First-principles data

[r2SCAN] beta-Ta (P4_2/mnm), isolated Hf impurity: heat of solution of Hf on Ta's site = 0.18 eV, heat of solution of Hf on Ta's site at saturation = 0.18 eV, change of volume by one atom of Hf on Ta's site = 3.0 Å³
[r2SCAN+rVV10] Pb2Na2S3 (R-3m): density = 5.36 g/cm³, energy above competing phases = 25 meV/atom, cohesive energy = 3.42 eV/atom
[r2SCAN] LaMn16Rh15Si16 (Cm): net magnetic moment = 1.3 μB/atom
[r2SCAN+rVV10] LiGeSbTe3 (P3m1): elongation of the equilibrium shape = 1, flatness of the equilibrium shape = 1.02
[HSE06] SrCd2As2 (P-3m1): calculated band gap = 0.9 eV
[r2SCAN] B2 RhSc (111) surface: surface energy = 2.0 J/m2
[r2SCAN] Ga2V3C (P4_132), magnesium interstitial (remark: with one V atom pushed out of its site, with the framework broken): binding energy of one added Mg atom = -6.74 eV
[r2SCAN, against HSE06's band edges] alpha-NaFeO2-type HfSrN2, nitrogen monovacancy: defect's deepest level, from the nearer band edge = 0.50 eV